Crystal; Space group; System; Method; Ionisation energy [eV]
selenium monosulfide(133) surface; Fddd; outermost layer SeS, subsurface SeS and SeS, from the bulk band edges; HSE06 hybrid DFT; 5.65
La2GaN3(001) surface; C2/c; outermost layer N, subsurface La, from the bulk band edges; r2SCAN meta-GGA; 4.19
Ag2InGaTe4; I-42m; (001) surface, ending in half a plane of Ag over 2 Te, from the bulk band edges; HSE06 hybrid DFT; 4.94
yavapaiite-type SrGe(PO4)2(100) surface; C2/m; outermost layer O, subsurface O and P, from the bulk band edges; r2SCAN meta-GGA; 9.54
C4H6HgN8(100) surface; I4_1/a; outermost layer half a plane of N, subsurface CH, from the bulk band edges; HSE06 hybrid DFT; 7.69
LaAuOSe(111) surface; Cmme; outermost layer half a plane of Au, subsurface La, from the bulk band edges; HSE06 hybrid DFT; 3.65
silicon ditelluride(110) surface; I-42d; outermost layer SiTe2, subsurface SiTe2, from the bulk band edges; r2SCAN+rVV10; 5.66
Ba2RuO2Se2(20-1) surface; C2/m; outermost layer Ba, subsurface O, from the bulk band edges; r2SCAN meta-GGA; 3.09
NiS6F2(111) surface; C2/m; outermost layer F (out of SF), subsurface Ni, F (out of SF) and S, from the bulk band edges; HSE06 hybrid DFT; 6.62
ScGa7N8; Cm; (001) surface, ending in Ga2N2 over Ga2N2 and ScGaN2, from the bulk band edges; HSE06 hybrid DFT; 6.37
K2Na(NH2)3(100) surface; P4_2/m; outermost layer 2 H, subsurface 2 H, 2 N, 2 H, NaN (out of NaNH2) and 4 K, from the bulk band edges; HSE06 hybrid DFT; 5.61
ZrS3; Cmcm; (170) surface, ending in S over S, Zr, S, S, S, S, Zr, S and Zr, from the bulk band edges; HSE06 hybrid DFT; 6.35